compound & system & functional & remark & result \\
\hline
BH3/C54-TiSi2(001), clean surface & molecular adsorbate, areal density 0.64 nm⁻² & optB88-vdW & not checked against measurements; may include a relaxation of the slab itself; the thin slab distorts; counts from the monomer, though the vapour can be largely dimers; the surface is metastable, as it has a lower form; a bond of the surface opens & E_ads (negative for stable adsorption) -2.18 eV \\
atomic F adsorbed on AlN(10-10), with one F on each top Al and one H on each top N & coverage 1.08 per nm² & r2SCAN+rVV10 & not checked against measurements; a bond of the surface opens & E_ads (negative for stable adsorption) -1.90 eV; energy of adsorption from half an isolated F2 molecule -1.03 eV \\
SiH3(NMe2) adsorbed on bare Ge(100), with buckled dimers (p(2×2)) & molecular adsorbate, areal density 0.78 nm⁻² & RPA@PBEsol//r2SCAN+rVV10 & not checked against measurements & E_ads (negative for stable adsorption) -1.27 eV \\
NH3 adsorbed on Ru(10-15) already carrying 8.9 O adatoms per square nanometre & lateral cell area: 1.35 nm² & RPBE//rev-vdW-DF2 & the same calculation in rev-vdW-DF2 missed its lab check on clean surfaces; the layer rearranges into a higher form than its reference, and a lower one may exist; the search may have missed a lower arrangement of the layer & adsorption energy (negative values indicate binding) -0.97 eV; change in E_ads with respect to the pristine surface (positive = less strongly bound) -0.12 eV \\